* decomposition of surface-bound (CH3)3CNH2 to surface-bound (CH3)3CNH and H on Mo(110) with 10.7 coadsorbed O atoms per nm², 1.12 nm² surface supercell: harmonic transition-state theory on r²SCAN+rVV10//rev-vdW-DF2 (remark: the same calculation in rev-vdW-DF2 missed its lab check on clean surfaces' barriers; the layer has a lower arrangement that the search missed; the barrier may be too high, as the path starts above the reactants' lowest state; the layer rearranges into a higher form than its reference, and a lower one may exist; any barrier to entering the layer is left out; may be too fast, as any rise to the separated fragments isn't counted) log10 of the reaction probability per collision from the gas (300 °C, if the layer doesn't block it) -2.5
* Al diffusion along the coincidence interface of Cu(111) with Ta-terminated trigonal Ta2N(0001), 13:9 surface unit cells, twist angle 13.9°, in-plane strain in Ta2N of -1.2% and -1.2%: DFT-r2SCAN (remark: this method missed its lab check; an idealized interface) energy of the substitutional Al above the most stable state of Al there 0.00 eV, energy of the pair of substitutional Al and a vacancy on Cu sites above the most stable state of Al there 0.24 eV
* gas-phase conversion of IrCl3 to Ir(OOH)Cl2 via protonolysis by H2O2 with release of HCl: transition-state theory with Eckart tunneling on r²SCAN-D4//ωB97X-D3(BJ) (remark: the same calculation in ωB97M-V missed its lab check on rates; overstated, as the saddle lies below the reactants; strong spin-orbit coupling is left out) log10 of the rate constant in cm³ molecule⁻¹ s⁻¹ (100 °C, high-pressure limit) -10.4, log10 of the rate constant in cm³ molecule⁻¹ s⁻¹ (200 °C, high-pressure limit) -10.5, log10 of the rate constant in cm³ molecule⁻¹ s⁻¹ (300 °C, high-pressure limit) -10.9, log10 of the rate constant in cm³ molecule⁻¹ s⁻¹ (400 °C, high-pressure limit) -11.3
* amorphous MgSiO3, reaction Mg-O + NH3 → Mg-NH2 + H-O of one molecule with one Mg-O bond, at one 1.96 Å bond picked as typical, with the attacked Mg bonded to 4 O, and the leaving O to 1 Si and 3 Mg at angles of 90°, 95° and 156° to the bond, before the molecule comes: r²SCAN+rVV10 (remark: a learned potential made the glass) Bader charge of the attacked Mg 1.69 e, Bader charge of the leaving O -1.64 e
* rhombohedral BaTiO3, La-for-Ba substitution: r²SCAN with HSE06 band edges (remark: a further charge may be stable; this method missed its lab check) highest stable charge 1 e, lowest stable charge 0.00 e
* TaN (space group P-62m), W diffusion via vacancies, occupying the Ta lattice site, associated with a missing Ta atom: PBEsol on r²SCAN geometries (remark: not checked against measurements; a lower path may be missing; activation energies built on it missed their lab check) migration barrier (within the (001) plane) 4.50 eV, upper bound on the migration barrier (in all three dimensions) 5.57 eV, top of the highest hop in which the guest moves (above the lowest guest-vacancy pair) 4.50 eV
* formation of Rh(SiH3)2Cl3 from RhCl3 and Si2H6 by gas-phase oxidative addition: PW6B95-D3(BJ)//ωB97X-D3(BJ) (remark: the same calculation in ωB97M-V missed its lab check on activation energies; a ground state's spin is unsure; one step's saddle wasn't found in DFT) transition-state enthalpy at 298 K (relative to the separated reactants, triplet path, step 2 of 2) -89.2 kJ/mol
* α-Al2O3 (space group R-3c), Mg-for-Al substitution neighboring a Hf-for-Al substitution, ground-state structure at each charge state q: DFT-HSE06 (remark: not checked against measurements) relaxation volume (charge +1, Fermi level at the valence band top) 15.3 Å³, relaxation volume (charge +1, Fermi level at the conduction band bottom) 23.5 Å³